When strontium metagermanate (SrGeO3) in C2/c (300 K) is calculated with r2SCAN meta-GGA, the single-grain lattice thermal conductivity κl (a axis, 100 nm grain) is 1.6 W/m-K, the lattice thermal conductivity along the b axis within a single 100 nm grain is 1.3 W/m-K and the lattice thermal conductivity along the c axis within a single 100 nm grain is 2.3 W/m-K. When YWB4 in Pbam (at 300 K) is calculated with r2SCAN meta-GGA, the wavenumber below which modes carry 50% of the heat in a polycrystal with 100 nm grains is 119 cm-1 and the wavenumber below which modes carry 90% of the heat in a polycrystal with 100 nm grains is 215 cm-1. When Ca2Sc2Si2O in I4/mmm (at 600 K) is calculated with r2SCAN meta-GGA (remark: metallic, and in good metals electrons carry most of the heat; the lattice part leaves out scattering by electrons, so may be too high), the single-grain lattice thermal conductivity κl (a axis, 100 nm grain) is 3.7 W/m-K, the lattice thermal conductivity along the b axis within a single 100 nm grain is 3.7 W/m-K and the lattice thermal conductivity along the c axis within a single 100 nm grain is 1.4 W/m-K. We ran r2SCAN + spin-orbit coupling on conduction-band electrons in Rh2Se3 in Pbcn (remark: The undoped crystal's own electrons and holes change the coefficient by 10 μV/K or more up to 10²⁰ per cm³ at 300 K, up to 10²¹ at 600 K and up to 10²¹ at 900 K, and the second set's often at heavier doping and lower temperature too. Those values hang on the overlap, and on giving electrons and holes the same relaxation time. r2SCAN can close a real gap. HSE06 gives these bands a gap of 0.20 eV) and found that its peak relaxation-time-normalized power factor at 300 K is 6.0 ×10¹⁰ W/(m K² s), its peak relaxation-time-normalized power factor at 600 K is 20 ×10¹⁰ W/(m K² s) and its peak relaxation-time-normalized power factor at 900 K is 28 ×10¹⁰ W/(m K² s). When AuAl5S8 in F-43m is calculated with r2SCAN meta-GGA, the root-mean-square displacement of Au along one axis at 298 K is 0.129 Å, the root-mean-square displacement of Al along one axis at 298 K is 0.091 Å and the root-mean-square displacement of S along one axis at 298 K is 0.084 Å. We ran r2SCAN meta-GGA on PbCuAsO4 in P-1 and found that its phonon cutoff frequency is 867 cm-1, its highest Γ-point LO phonon wavenumber is 867 cm-1, its mean vibrational frequency is 335 cm-1, its Debye temperature from the first moment of the phonon density of states is 642 K, its max. phononic bandgap width is 168 cm-1 and its ZPE is 62.3 meV atom⁻¹. We ran r2SCAN meta-GGA on La2IrPt3Al4 in P-4m2 and found that its maximum phonon energy is 45 meV. We ran r2SCAN and r2SCAN+rVV10 on C10H24CdCl2N4S2 in P-1 and found that its frequency of the highest polar LO mode is 3368 cm-1. When Ca2RhZrO6 in P21/c (300 K) is calculated with r2SCAN meta-GGA, the median mean free path of heat-carrying phonons is 42 nm, the median group velocity of heat-carrying phonons is 3.7 km/s and the median phonon lifetime (heat-carrying modes) is 10 ps. When SrAlTaO5 in C2/c (600 K) is calculated with r2SCAN meta-GGA, the frequency at 50% cumulative lattice thermal conductivity is 75 cm-1 and the frequency at 90% cumulative lattice thermal conductivity is 432 cm-1. We ran r2SCAN meta-GGA on Zr6ON in R32 and found that its bulk resistivity at room temperature is 150.0 micro-ohm cm. When the P 2p core level of Zn2PN3 in Cmc21 (reference: CoP, in space group 62) is calculated with r2SCAN meta-GGA, the binding energy EB (E_VBM = 0) is 131.38 eV, the XPS chemical shift is 1.88 eV, the initial-state core-level shift is 0.16 eV and the screening contribution to the core-level shift is 1.71 eV.